First-principles data

- clean W(110), surface W atom (bonded to H and 10 W; level with the adsorbate-free surface's top heavy atom; one of 2 alike) beside intact adsorbed Ti(NMe2)4, adsorbed at a surface density of 0.88 × 10¹⁴ per cm²: r2SCAN+rVV10 (remark: at best metastable, as a reacted form is lower) bond length W-H 2.21 Å, shortest bond length W-W 2.67 Å, longest bond length W-W 3.21 Å